DFT results

CCSD(T) with measured sublimation enthalpies gives the reaction Ru(CH3)Cp(CO)2(g) + 6 (CH3)2NNH2(g) → Ru(s) + 6 CH3NCH2(g) + 6 HCN(g) + 2 CO(g) + 10 H2(g) an enthalpy change of the reaction at 298 K of 7.80 eV.
ωB97M-V with measured sublimation enthalpies and rev-vdW-DF2's formation energy of the solid gives the reaction Rh(acac)3(g) + Al(CH3)3(g) → RhAl(s) + 6 C2H4(g) + 6 CO(g) + 3 H2(g) (acac: acetylacetonate) (remark: this method missed its lab check) an enthalpy change of the reaction at 298 K of 6.30 eV.
ωB97M-V with measured sublimation enthalpies and rev-vdW-DF2's formation energy of the solid gives the reaction MoF6(g) + 7 SiH3Cl(g) → MoSi2(s) + 3/2 SiF4(g) + 7/2 SiCl2(g) + 21/2 H2(g) (remark: this method missed its lab check) an enthalpy change of the reaction at 298 K of -5.56 eV.
ωB97M-V with measured sublimation enthalpies gives the reaction Ni(CH2CHCH2)2(g) + H2(g) → Ni(s) + 2 CH3CHCH2(g) (remark: this method missed its lab check) an enthalpy change of the reaction at 298 K of -2.30 eV.
ωB97M(2) with measured sublimation enthalpies and rev-vdW-DF2's formation energy of the solid gives the reaction TiCl4(g) + 7/2 [AlH(CH3)2]2(g) → TiAl2(s) + 4 Al(CH3)2Cl(g) + AlH2(CH3)(g) + 5 CH4(g) (remark: the same calculation in ωB97M-V missed its lab check) an enthalpy change of the reaction at 298 K of -1.89 eV.
ωB97M(2) with measured sublimation enthalpies gives the reaction Rh(C2H4)2Cp(g) + 5/4 chd(g) → Rh(s) + 25/12 C6H6(g) + 2 C2H4(g) + 5/4 H2(g) (chd: 1,3-cyclohexadiene) (remark: the same calculation in ωB97M-V missed its lab check) an enthalpy change of the reaction at 298 K of -0.54 eV.
ωB97M-V with measured sublimation enthalpies predicts that the reaction MoO2Br2(g) + CH3OH(g) → Mo(s) + HCHO(g) + O2(g) + 2 HBr(g) (remark: this method missed its lab check) has an enthalpy change of the reaction at 298 K of 4.83 eV.
ωB97M-V with measured sublimation enthalpies predicts that the reaction Ir(MeCp)(chd)(g) + 63/4 O2(g) → Ir(s) + 12 CO2(g) + 15/2 H2O(g) (chd: 1,3-cyclohexadiene) (remark: this method missed its lab check) has an enthalpy change of the reaction at 298 K of -68.44 eV.
ωB97M-V with measured sublimation enthalpies and rev-vdW-DF2's formation energy of the solid predicts that the deposition of NbSi₂(s) from NbI₅(g) and 13/2 Si₂H₆(g), releasing 5/4 SiI₄(g) and 39/4 SiH₄(g) (remark: this method missed its lab check) has an enthalpy change of the reaction at 298 K of -4.70 eV.
ωB97M-V with measured sublimation enthalpies and rev-vdW-DF2's formation energy of the solid gives the reaction Co(EtCp)2(g) + 2/3 Si3H8(g) → CoSi2(s) + 2 cyclo[C(CHCH3)CHCHCHCH](g) + 11/3 H2(g) (remark: this method missed its lab check) an enthalpy change of the reaction at 298 K of -0.31 eV.
ωB97M-V with measured sublimation enthalpies and rev-vdW-DF2's formation energy of the solid gives the reaction Ni(dmap)2(g) + SiH4(g) → NiSi(s) + 2 CH3N(CH3)CH2C(CH3)O(g) + 3 H2(g) (dmap: 1-dimethylamino-2-propoxide) (remark: this method missed its lab check) an enthalpy change of the reaction at 298 K of -0.51 eV.
ωB97M(2) with measured sublimation enthalpies and rev-vdW-DF2's formation energy of the solid predicts that the reaction Ru(C6H6)(chd)(g) + SiH3CH3(g) → RuSi(s) + 13/6 C6H6(g) + 7/2 H2(g) (chd: 1,3-cyclohexadiene) (remark: the same calculation in ωB97M-V missed its lab check) has an enthalpy change of the reaction at 298 K of -1.09 eV.
ωB97M-V with measured sublimation enthalpies and rev-vdW-DF2's formation energy of the solid predicts that the net ALD reaction Ni(CO)₄(g) + 4 SiH₃Cl(g) → NiSi₂(s) + 6 H₂(g) + 4 CO(g) + 2 SiCl₂(g) (remark: this method missed its lab check) has an enthalpy change of the reaction at 298 K of 2.16 eV.
ωB97M(2) with measured sublimation enthalpies and rev-vdW-DF2's formation energy of the solid gives the reaction 6 Al(CH3CH(CH2)CH3)3(g) + 1/2 [ScBr3]2(g) → Al3Sc(s) + 3 Al(CH3CH(CH2)CH3)2Br(g) + 12 CH3C(CH2)CH3(g) + 6 H2(g) (remark: the same calculation in ωB97M-V missed its lab check) an enthalpy change of the reaction at 298 K of 7.87 eV.
CCSD(T) with measured sublimation enthalpies and rev-vdW-DF2's formation energy of the solid predicts that the reaction 7 AlH3(N(CH3)3)(g) + TiBr4(g) → Al3Ti(s) + 4 AlH2Br(g) + 7 N(CH3)3(g) + 13/2 H2(g) has an enthalpy change of the reaction at 298 K of 2.59 eV.